formula, symmetry, system, functional, remark, result
N diffusion along the Σ3 (112)[1-10] symmetric tilt grain boundary in bcc Mo, -, -, PBEsol, the same calculation in r2SCAN missed its lab check, "activation energy for diffusion along [11̄0] (including any defect formation energy) 1.68 eV; activation energy for diffusion along [111̄] (including any defect formation energy) 1.79 eV; minimum activation energy over directions, referenced to bulk diffusion 0.88 eV; difference between grain-boundary and bulk activation energies plus segregation energy (lowest-barrier direction) -0.56 eV"
cobalt disilicide (CoSi₂), "Fm3̄m, no. 225", Si-site vacancy, r2SCAN + transition-state theory with r2SCAN vibrations, this method missed its lab check on diffusion in compounds; the vibrations may not be converged with the k-points, "log10 D_d (D_d in cm²/s, diffusivity of the defect itself, T = 300 °C) -17.7"
"amorphous mixed oxide of indium, gallium and zinc in the atomic proportions 2:1:1", -, "O atom (bonded to 2 In and 1 Zn at 1.89 to 2.14 Å), defect-free, melt-quenched sample 1", LAK on r2SCAN geometries, such values missed their lab check; a learned potential made the glass, oxygen-17 quadrupolar coupling C_Q 4.17 MHz
"OH-covered Cu₂O(100) (5.6 bridging OH per nm²), a model for native Cu oxide", -, "tricarbonyl(trimethylenemethane)ruthenium adsorbed on a full inhibitor layer of butylphosphonic acid (bound by BuPO3H2 + OH* → PC4H10O3* + H2O; 5.6 per nm²), at a gas pressure of 10 Pa, in a 1.43 nm² simulation cell", transition-state theory on rev-vdW-DF2//r2SCAN+rVV10, not checked against measurements; with estimated vibrations, "log10 θ_mol,eq (fractional, non-reactive) at 250 °C -11.4"
"bare Si(100), with buckled dimers (p(2×2))", -, "one impact of a neutral 50 eV Ar atom, incident at 30° from the normal, on a line that passes 0.40 Å from Si 0.7 Å below the top and 1.33 Å from Si 1.4 Å below the top, slab at 0 K, at the moment of the greatest force on the projectile", r2SCAN+rVV10 on r2SCAN geometries, "not checked against measurements; one trajectory, not a mean", potential energy with respect to the substrate at rest and the projectile at infinite separation 20.49 eV
the reaction SiHBr2* → SiBr2* + H* on Si-terminated TiSi(210) (axes b < c < a), -, -, optB88-vdW//rev-vdW-DF2, the same calculation in rev-vdW-DF2 missed its lab check, forward activation barrier from the adsorbed reactant 0.69 eV
O elimination from cyclo[CH(O)CH₂CH₂CHCHCH]* on W(110) to give chd* + O*, -, "chd: 1,3-cyclohexadiene", r2SCAN+rVV10//rev-vdW-DF2, not checked against measurements, energy of reaction with all species adsorbed separately -1.56 eV
c-boron nitride, -, "Ni substitutional on B, most favourable atomic arrangement for each defect charge", DD-r2SCAN, not checked against measurements, "lowest eigenvalue of the elastic dipole tensor in charge state +1, with the Fermi level at the VBM (positive for lattice expansion) 14.9 eV; middle eigenvalue of the elastic dipole tensor, charge state +1, E_F at the valence band maximum (positive for lattice expansion) 23.6 eV; largest principal value of the elastic dipole tensor in charge state +1 with the Fermi level at the VBM (positive for lattice expansion) 23.6 eV"